formula & symmetry & case & functional & remark & result \\
\hline
Ni4Mn3Fe & I4/mmm, #139 & - & DFT-PBEsol & - & volume 12 Å³ per atom \\
GaBNP & - & sheet & r²SCAN+D3(BJ) & - & electron affinity 3.9 eV \\
Ag2In (010) & Pnma, #62 & thickness t = 6.3 Å & DFT-r2SCAN & - & surface energy 0.8 J/m² \\
SnWMoS6 & Cm, #8 & sheet, thickness of 2 layers & rVV10 & - & cleavage energy 0.4 J/m² \\
YCuPb (10-10) & P63mc, #186 & thickness t = 11.8 Å & PET-OMAD-S (machine-learned potential) & - & surface energy 1.4 J/m² \\
Sn3S4Se2 & C2/m & sheet, 2 layers & rev-vdW-DF2 & - & electron affinity 5.5 eV \\
ScBi2SbTe6 & Pm, #6 & - & DFT (LDA) & doubtful: it includes the strain energy of another functional's geometry & formation energy -0.4 eV per atom \\
ZrMoO4 & I41/amd & (110) surface, 3.5 Å film & HISS & - & largest spin moment on one atom 1.285 μB \\
Mg3Y2Cu & R-3m, #166 & lutetium replacing yttrium (Lu_Y), 1/8 substitution & r²SCAN+SOC & - & density of states within about 0.4 eV of the Fermi level 0.801 states/eV per atom \\
BeAg2SnS4 & I-4, #82 & - & DFT-PBEsol & - & electron effective mass 0.16 electron masses \\
Ga6N5As & Cm, #8 & neutral gallium monovacancy (V_Ga) (site 2 of 6), 24-atom supercell & DFT-r2SCAN & doubtful: a label or description may not fit the structure that was computed & density of states within about 0.4 eV of the Fermi level 0.192 states/eV per atom \\
Ti2BN & Cmcm & (100) surface, 7.8 Å film & DFT-HSE06 & - & density of states within about 0.2 eV of the Fermi level 0.318 states/eV per atom \\
LaZnC & C2/m & Cu substituting for Zn, 1 in 8 & SevenNet-0 (machine-learned potential) & - & substitution energy 0.3 eV \\
BaH5O3Br & P4/nmm & Cl substituting for O (1-fold site), 1 in 12 & rVV10 & - & calculated widest gap near the Fermi level 4.167 eV; calculated gap between filled and empty levels 0.000 eV \\
Ti4Al & Imma & (100) surface, 4.4 Å film & r²SCAN+D3(BJ) & - & surface energy 2.4 J/m² \\
ZrIrSi (100) & Pnma, #62 & thickness t = 6.5 Å & vdW-DF2 & - & density of states within about 0.2 eV of the Fermi level 0.777 states/eV per atom \\